Simulation summary

r²SCAN predicts that K₂(N₃)Br (P4/mbm) has an avg. Bader charge (K) of 0.85 e, an avg. Bader charge (N) of -0.29 e and an avg. Bader charge (Br) of -0.84 e.
r2SCAN+U gives AgCu₂F₆ (P2₁/c) a magnetization M of 0.00 Bohr magnetons per atom.